compound & space group & system & functional & result \\
\hline
Al$_{2}$Ga$_{2}$NP$_{3}$ & R3m & (11$\bar{2}$0) surface, 3.7 Å film & DFT-r2SCAN & IP 6.03 eV \\
CsReF8 & P4/nmm & K substituting for Cs, 1 in 4 & DFT-HSE06 & ΔE$_{sub}$ 0.34 eV \\